Simulation summary

When V$_2$HfO$_6$ (space group Pbcn) (bands: r2scan, kelvin: 600) is calculated with r²SCAN+DMFT on the frontier bands at 600 K, paramagnetic, the paramagnetic bandgap E$_g$ from DMFT in the frontier-band subspace is 1.54 eV and the frontier-band DMFT long-time local moment is 1 Bohr magnetons.

When MoYO$_3$ (space group Pnma) is calculated with r²SCAN+DMFT on the frontier bands at 600 K, paramagnetic, the paramagnetic bandgap E$_g$ from DMFT in the frontier-band subspace is 2.32 eV and the frontier-band DMFT long-time local moment is 2.9 Bohr magnetons.

We ran r²SCAN+DMFT on the frontier bands at 600 K, paramagnetic on VLuO$_3$ perovskite and found that its paramagnetic bandgap E$_g$ from DMFT in the frontier-band subspace is 1.82 eV and its frontier-band DMFT long-time local moment is 2 Bohr magnetons.